Computed values

| Formula | Space group | Case | Theory | Remark | Result |
|---|---|---|---|---|---|
| SrPd6Si4 | P-6m2 | neutral O interstitial, 33-atom cell, from the pure elements | BEEF-vdW | doubtful: it includes the strain energy of another functional's geometry | defect formation energy -1.78 eV |
| NiRuSi | P3m1 | zinc incorporated on the nickel sublattice (next to 3 Ni, 6 Ru and 5 Si), 1 out of 12 | r²SCAN | - | unit-cell edge length a 4.020 Å; lattice constant c 5.106 Å; doped-site bond distance d<sub>avg</sub>, averaged over the 14 nearest neighbours 2.689 Å; relative change in volume per atom 0.945 % |
| MgY3Sc3Se8 | R-3m | neutral Sc interstitial, 30-atom cell | HSE | - | DOS near E<sub>F</sub> (about ±0.4 eV) 0.369 states/eV per atom |
| ordered Zr<sub>1.5</sub>Ti<sub>0.5</sub>CdAu | P2<sub>1</sub>/m | - | PET-OMat-S (machine-learned potential) | - | Voigt–Reuss–Hill shear modulus 38.02 GPa; Young's modulus (Voigt–Reuss–Hill average) 101.0 GPa; maximum zone-centre phonon frequency ω<sub>max</sub> of the modelled cell 230.4 1/cm; ΔE<sub>mix</sub> vs. P21/m Ti<sub>2</sub>CdAu and P21/m Zr<sub>2</sub>CdAu 8.689 meV/atom; Hill-averaged Poisson ratio 0.328; polycrystalline longitudinal elastic wave velocity v<sub>l</sub> 3.946 km/s |
| HgCu<sub>2</sub>SiSSe<sub>3</sub>(010) slab | Cm | film 12.0 angstroms in thickness | DFT-LDA | - | γ<sub>surf</sub> 0.72 J m⁻² |
| CdK<sub>2</sub>Cl<sub>4</sub>(100) slab | C2/m | film 5.7 angstroms in thickness | HSE | - | electron affinity (EA) 1.73 eV |
| In2Ga3P2Sb3 | Cm | Sn substituting for In (next to 2 P and 2 Sb), 1 in 6 | DFT-LDA | doubtful: it includes the strain energy of another functional's geometry | energy of substitution 0.69 eV |
| CoLa<sub>2</sub>Ge<sub>2</sub> | C2/m | neutral lanthanum vacancy (8-fold site), cell size N<sub>atoms</sub> = 30 | HSE | - | DOS near E<sub>F</sub> (about ±0.4 eV) 0.564 states/eV per atom |
| V<sub>3</sub>NbO<sub>8</sub> | C2/m | - | r²SCAN | - | formation energy from the elements -2.65 eV/atom |
| ordered ZrTa<sub>0.5</sub>Nb<sub>0.5</sub>Te<sub>4</sub> | P-3m1 | antimony incorporated on the tellurium sublattice (site 1 of 4), 1 out of 24 | HSEsol | - | DOS near E<sub>F</sub> (about ±0.4 eV) 0.395 states/eV per atom |
| AlZnCuSc | F-43m | neutral scandium antisite on the copper site, cell size N<sub>atoms</sub> = 32 | GGA-PBEsol | - | DOS near E<sub>F</sub> (about ±0.4 eV) 0.418 states/eV per atom |
| La<sub>2</sub>AsTe | R-3m | neutral arsenic vacancy, 28-atom cell, μ<sub>i</sub> = μ<sub>i</sub>(pure element) | r²SCAN | - | defect formation energy 4.59 eV |